DFT results

β-Ga2O3/β-(Al0.75In0.25)2O3 heterojunction (substrate: β-Al1.25In0.5Ga0.25O3(−201)) by a dielectric-dependent hybrid + spin-orbit coupling -> electron barrier from the first layer into the second 1.052 eV, calculated first layer's gap 4.957 eV, calculated second layer's gap 6.095 eV
In0.5Al0.5P/In0.5Ga0.5P(001) heterostructure with an interfacial P atom replaced by Sb, 1.55×10¹⁴ cm⁻² by DFT-r2SCAN -> segregation energy (from the interior of In0.5Ga0.5P) 0.00 eV, segregation energy (from the interior of In0.5Al0.5P) -0.19 eV, partition energy (inside In0.5Al0.5P less inside In0.5Ga0.5P) 0.19 eV, shift of the band offsets (In0.5Al0.5P less In0.5Ga0.5P) 0.00 eV
c-BN (001) covered by TiRe by DFT-r2SCAN -> interface energy 3.32 J/m²
bcc Ta (100) grown on cubic SrTe (100) by r2SCAN+rVV10 -> shortest distance across 3.12 Å, interface dipole 1.38 eV
γ′-Cu3Al (001) grown on orthorhombic ScGe (001) by r2SCAN+rVV10 -> work of separation 2.23 J/m², shortest distance across 2.48 Å, contact potential 1.01 eV
P-31m Ta2N(10-10) on Fd-3m C(110) by r2SCAN+rVV10 with HSE06 band edges (remark: this method failed a lab check: a barrier's change between two metals on one substrate) -> electron barrier 3.97 eV, hole barrier 1.34 eV
rock-salt CdO (100) with a cubic ScPt3 (110) overlayer by r2SCAN+rVV10 with HSE06 band edges (remark: this method failed a lab check: a barrier's change between two metals on one substrate) -> electron barrier -1.10 eV, hole barrier 1.98 eV
cubic LaPd3 (100) grown on rock-salt LiI (100) by r2SCAN+rVV10 -> shortest distance across 2.85 Å, interface dipole 0.81 eV
6H-SiC (000-1) covered by TiGe2 by r2SCAN with HSE06 band edges (remark: this method failed its lab check) -> electron barrier 1.05 eV, hole barrier 1.86 eV
CdTe (001) covered by CrGe by r2SCAN with HSE06 band edges (remark: this method failed a lab check: a barrier's change between two contacts on one III–V crystal; this method failed a lab check: a barrier's change between two nitrides or other such compounds on Si or Ge) -> electron barrier 0.29 eV, hole barrier 0.95 eV
amorphous Sr0.6Si0.4O1.4 on GaN by r2SCAN with hybrid band edges (remark: a learned potential made the glass) -> hole barrier 0.771 eV
Cu(001) on Ta-ended Ta2N(0001) (ε-Fe2N structure) by r2SCAN+rVV10 -> work of separation 4.41 J/m², work of adhesion (at most twice the metal's surface energy) 4.04 J/m², contact angle 0 degrees, spacing 1.99 Å
monoclinic AlNbO4 (001) with a tetragonal LaOF (101) overlayer by r2SCAN+rVV10 with HSE06 band edges -> valence offset (film less substrate) 1.11 eV, conduction offset (film less substrate) 2.39 eV
Im-3m V(100) on Fd-3m C(111) by r2SCAN+rVV10 with HSE06 band edges (remark: this method failed a lab check: a barrier's change between two metals on one substrate) -> electron barrier 3.67 eV, hole barrier 1.63 eV
InAlP2 (110) covered by C49-TiSi2 by DFT-r2SCAN -> interface energy 1.11 J/m²
trigonal GeO2 (10-10) with a ferroelectric orthorhombic HfO2 (210) overlayer by r2SCAN+rVV10 with HSE06 band edges -> valence offset (film less substrate) 0.70 eV, conduction offset (film less substrate) 1.31 eV